{"formula": "α-cristobalite SiO₂(101) surface with 4.9 single silanol groups/nm²", "case": "reaction O-SnMe(NMe2)2* + NH3 → O-SnMe(NH2)(NMe2)* + HNMe2 (co-reactant's ligand exchange; following O-H* + SnMe(NMe2)3 → O-SnMe(NMe2)2* + HNMe2; the grafted Sn is bonded to one O of the surface), lateral cell size 1.63 nm²", "xc": "HSE06-D3(BJ)//r²SCAN+rVV10", "remark": "r2SCAN+rVV10 missed its lab check on barriers; a barrierless path may exist", "ΔE‡ relative to the adsorbed reactants [eV]": 0.50, "energy of the activated complex with the isolated reactants taken as zero [eV]": -0.15, "reverse barrier from the adsorbed products [eV]": 0.69, "overall energy barrier including desorption (largest rise from any state to a subsequent one) [eV]": 0.83}